When an O atom (neighbours Ga at 1.78 Å (which has 4 O), In at 2.12 Å (6 O), In at 2.22 Å (6 O)) in amorphous In-Ga oxide (In:Ga = 1:2) (defect-free, quenched sample 8, 1 eV broadening, energy scale calibrated to ZnO's measured peak) is calculated with LAK with a full core hole on r²SCAN geometries (remark: not checked against measurements; a learned potential made the glass), the peak cross-section of the O K-edge absorption (1st of 4 peaks) is 0.94 Mb, the peak cross-section of the O K-edge absorption (2nd of 4 peaks) is 0.71 Mb, the peak cross-section of the O K-edge absorption (3rd of 4 peaks) is 0.60 Mb and the peak cross-section of the O K-edge absorption (4th of 4 peaks) is 0.36 Mb.
We ran LAK on r²SCAN geometries on the F-43m AlP host with silicon incorporated at 1.56% of the phosphorus lattice positions (3.8×10²⁰ cm⁻³) (periodically repeated neutral impurity with -43m point symmetry, at the pure host's r2SCAN lattice constants, SOC not included) (remark: not checked against measurements; another form is close in energy, and other methods may prefer it; its carriers are neither clearly free nor bound) and found that its shift of the conduction band edge on doping (aligned at the host's cores) is 0.015 eV, its spectral weight kept by the conduction band edge is 100 %, its share of the conduction band edge on Si is 0.5 % and its spin splitting of the conduction band edge (minority minus majority) is 0.003 eV.
When molybdenum at a Σ7 (321)[-111] symmetrical tilt grain boundary in face-centered cubic iridium (substitutional at Ir site, 3.62 solute atoms/nm²) is calculated with PBEsol + SOC + Landauer transport (remark: the same calculation in r2SCAN missed its lab check on pure metals' clean boundaries; the solute hardly binds there; the solute's site lies off the boundary plane; may not be converged), the specific resistance added to the clean boundary's is 0.195 fΩ m², the specific resistance is 0.938 fΩ m², the mean electron reflection probability is 64.2 % and the Landauer conductance per area is 0.6846 ×10¹⁵ S/m².
When a Ge vacancy adjacent to an interstitial F atom in germanium (at the measured lattice, charge -1, spin 1, about Cs symmetry, nucleus: Ge with 4 Ge at 2.45 to 2.53 Å, 4.39 Å from the atom with the most spin, mean of 2 alike) is calculated with r²SCAN on HSE06 geometries (remark: the ground state is unsure; probably depends on the cell's size), the net spin on the atom (in its Voronoi cell) is 0.057 electrons.
When a bilayer of H-MoSeTe (Se-Mo-Te from the bottom) sliding from AbA BaB to AbA CbC stacking (site letters run upward through the stack, cations lowercase and anions uppercase) is calculated with r²SCAN+rVV10 (remark: not checked against measurements), the sliding barrier (out of AbA CbC stacking) is 3.83 meV per unit cell and the peak interlayer shear stress (out of AbA BaB stacking) is 593 MPa.
We ran optB88-vdW//rev-vdW-DF2 on N2H4* decomposition to NH2NH* and H* on the (321) face of molybdenum carrying 1.8 acetylacetonate groups per square nanometer (1.67 nm² cell, acac: acetylacetonate) (remark: not checked against measurements; the layer has a lower arrangement that the search missed) and found that its reaction energy (each species adsorbed separately) is -1.11 eV.
We ran HISS on interstitial H atom in the vicinity of the a-La2O3/a-SiO2 interface (amorphous La2O3 layer, 1.8 Å away from interface 2, bonded to 1 oxygen when the charge is +1 and to 3 lanthanum when it is -1) (remark: one site in one model; a metastable level in HSE06; the H stays a proton, with its electrons on the stack's own atoms; not converged with the cell's size; the same calculation in HSE06 missed its lab check) and found that its transition level above valence band of amorphous La2O3 (0/-1) is 2.33 eV.
When gaseous Cr(CO)3 (name: tricarbonylchromium) is calculated with binary-encounter-Bethe (BEB) theory on G0W0 levels//ωB97X-D3(BJ) (remark: not checked against measurements; a ground state's spin is unsure), the total electron-impact ionization cross section at 50 eV is 12.4 Å², the total electron-impact ionization cross section at 70 eV is 13.7 Å², the total electron-impact ionization cross section at 100 eV is 13.9 Å², the total electron-impact ionization cross section at 200 eV is 12.0 Å², the total electron-impact ionization cross section at 500 eV is 7.54 Å² and the total electron-impact ionization cross section at 1000 eV is 4.71 Å².
When Si replacing Al adjacent to Zn replacing Al in aluminum nitride (minimum-energy configuration at every charge state) is calculated with DFT-HSE06 (remark: not checked against measurements), the relaxation volume (charge +1, Fermi level at the valence band top) is 0.5 Å³, the relaxation volume (charge +1, Fermi level at the conduction band bottom) is 7.5 Å³, the slope of the formation energy with tensile biaxial strain in the (001) plane (charge +1, Fermi level at the valence band top) is 45 meV/%, the slope of the formation energy with tensile strain under uniaxial stress along [100] (charge +1, Fermi level at the valence band top, minimum over orientations) is 10 meV/% and the slope of the formation energy with tensile strain under uniaxial stress along [100] (charge +1, Fermi level at the valence band top, maximum over orientations) is 20 meV/%.
When [Ge(C2H4NO2)2(OH)3]⁻(aq) (octahedral, singlet, ligand bound by 2 amine N and 1 carboxyl O; ligand, in any protonation state: glycinate) is calculated with ωB97M-V/SMD//B3LYP-D4 with no outer waters, the HOMO energy is -9.853 eV, the LUMO energy (may be a diffuse state) is 0.779 eV, the continuum solvation energy is -332.6 kJ/mol and the dipole moment (about the center of mass) is 14.91 D.
We ran TASK on r²SCAN+rVV10 geometries on 2H-WSe2:Cl (P63/mmc, 6.25% Se-site substitution, [Cl] = 2.0×10²¹ cm⁻³) (layered bulk, neutral dopants in a periodic supercell, undoped r2SCAN+rVV10 lattice parameters, without SOC) (remark: not checked against measurements) and found that its shift of the valence band edge on doping (aligned at the host's cores) is -0.075 eV, its spectral weight kept by the valence band edge is 96 %, its share of the valence band edge on Cl is 0.5 %, its spin splitting of the valence band edge (minority minus majority) is 0.047 eV, its shift of the conduction band edge on doping (aligned at the host's cores) is -0.112 eV and its spectral weight kept by the conduction band edge is 75 %.
When the reactant complex of the gas-phase oxidative addition Rh(EtCp) + CH3CH2I → Rh(C2H5)(EtCp)I (triplet multiplicity) is calculated with ωB97X-D3(BJ), the C-I distance (bond that the reaction breaks) is 2.13 Å, the C-I Mayer bond order (bond that the reaction breaks) is 1.00, the Rh-C distance (bond that the reaction forms) is 3.69 Å, the Rh-C Mayer bond order (bond that the reaction forms) is 0.00, the Rh-I distance (bond that the reaction forms) is 2.60 Å and the Rh-I Mayer bond order (bond that the reaction forms) is 0.57.
We ran r²SCAN ΔSCF on Ga replacing Zr adjacent to an interstitial F atom in monoclinic zirconium dioxide (P2_1/c) (charge -2, on the O site with 3 Zr at 2.05 to 2.16 Å, atom: O with 1 Ga at 1.91 Å, 2 Zr at 2.07 to 2.08 Å and 1 F at 2.38 Å, 1.9 Å from the defect) (remark: such values missed their lab check) and found that its core-level O 1s binding-energy shift (relative to the same site in the perfect crystal) is -0.35 eV, its core-level O 1s binding-energy shift (relative to the mean over O's sites in the perfect crystal) is -0.57 eV, its initial-state part of the O 1s shift (relative to the same site in the perfect crystal) is -0.42 eV and its final-state (screening) part of the O 1s shift (relative to the same site in the perfect crystal) is 0.07 eV.
We ran DFT-r2SCAN on C replacing Al adjacent to Hf replacing Al in corundum (aluminum oxide) (charge +2, atom: C with 3 O at 1.30 Å, part of the defect) and found that its Bader charge of C (ground state) is 2.30 e.
When gaseous Mo(NtBu)(NMe2)2 (name: (tert-butylimido)bis(dimethylamido)molybdenum) is calculated with G0W0@ωB97X-D3(BJ)//ωB97X-D3(BJ) (remark: not checked against measurements; a ground state's spin is unsure), the binding energy of occupied level 25 (counted from the highest, with levels of like energy grouped) is 27.2 eV.
When Si on C's site near the interface of nitrided SiO2 on the polar faces of 4H-SiC (3.1 Å into the 4H-SiC from interface 2, the C face, (000-1), of 4H-SiC against nitrided SiO2, at a site bonded to 4 Si) is calculated with DFT-HSE06 (remark: one site in one model), the net spin moment (charge state 0) is 0.00 μB, the length of the Si atom's shortest bond, to Si (charge state 0) is 2.170 Å and the intrinsic atomic orbital (IAO) charge of the Si atom (charge state 0) is -0.28 e.
We ran ωB97M-V//ωB97X-D3(BJ) on the prereaction complex for the ligand exchange MoF5(g) + SiH2I2(g) → MoF4I(g) + SiH2FI(g) (doublet spin state) (remark: not checked against measurements) and found that its enthalpy at 298 K relative to the separated reactants is -32.7 kJ/mol.
When tetragonal (P42/nmc) Hf0.5Zr0.5O2 with Sn on 6.25% of the cation sites (clamped to the polar phase's (111) plane at -2% biaxial strain, in its own lowest orientation, one quasi-random Hf15Zr15Sn2O64 cell) is calculated with DFT-r2SCAN (remark: the same calculation in r2SCAN+rVV10 missed its lab check; the tetragonal cell is distorted, and is tetragonal only on average), the energy relative to the polar Pca21 film is 14.3 meV per formula unit.
We ran DFT-r2SCAN on an O atom (bonded to 2 Ga and 1 Zn; 3.21 Å from the defect) at an O vacancy holding one H (charge -1; as H on metal; the missing O was bonded to 2 Ga and 1 Zn; nearest metals Ga at 1.8 Å, Ga at 1.8 Å, Zn at 2.4 Å, Zn at 3.0 Å and Zn at 3.3 Å) in amorphous Ga-Zn mixed oxide with a molar Ga-to-Zn ratio of 1:1 (remark: not checked against measurements; a learned potential made the glass; metals trap two of the electrons; without the cell's charged background, about 0.2 eV higher per unit of positive charge; with the core hole its sign may differ) and found that its initial-state O 1s binding-energy shift (relative to its element's mean in the defect-free film) is -0.65 eV and its initial-state O 1s binding-energy shift (relative to the same atom without the defect) is 0.05 eV.
When an interstitial H atom adjacent to an interstitial H atom in cubic boron nitride (0 charge state, C_3v configuration) is calculated with DFT-r2SCAN, the bond length H-N (at the defect) is 0.987 Å, the distance H···N (to the nearest acceptor that the defect's H nearest to N faces) is 2.035 Å, the bond length H-B (the shortest at the defect) is 1.090 Å and the net spin moment is 0 μB.
We ran r²SCAN ΔSCF on r²SCAN+rVV10 geometries on an S atom (in F2S; bonded to 2 F, and to 2 N of the surface) of reacted SF6 (split into F2S (on N) and 4 × F (on Si)) on pristine β-Si3N4(0001) (0.67 nm⁻² coverage) (remark: its lab check passed, but had no case like this; the surface is metastable, as it has a lower form; other products may be lower) and found that its core-level S 2p3/2 binding energy (from the vacuum level of the adsorbate-free surface, calibrated to one measured line) is 174.91 eV.
When an O atom (bonded to 4 Hf at 2.10 to 2.50 Å; 5.2 Å from the defect's centre; 3.1 Å into the amorphous HfO2 from the SiO2/HfO2 interface nearest the channel's upper face) at an O vacancy (charge 0; 4.5 Å into the amorphous HfO2 from the SiO2/HfO2 interface nearest the channel's upper face) in a stack of HfO2-on-SiO2 dielectric stack on the (001) surface of silicon is calculated with DFT-HSE06 (remark: one small model of the interface), the intrinsic-atomic-orbital (IAO) charge of O (ground state) is -0.81 e.
We ran DFT-r2SCAN on W replacing Hf adjacent to an interstitial H atom in HZO (Pc) (spin-polarized, total moment 0 μB at charge state +3 and 1 μB at charge state +2) (remark: the pair isn't bound at some charges) and found that its mass-weighted displacement ΔQ between the charge states (+3/+2) is 1.85 amu^½ Å and its largest displacement of an atom between the charge states (+3/+2) is 0.13 Å.
When a (111)-oriented beryllium selenide surface (F-43m) (20.9 Å thick slab, stepped cut, 7.31 × 7.31 Å surface cell, γ = 60°, Se atom 0.10 Å below the topmost atom on one of the two faces) is calculated with DFT-r2SCAN (remark: may depend on the slab's thickness), the Bader charge is -1.58 e and the shortest Se-Be distance is 2.17 Å.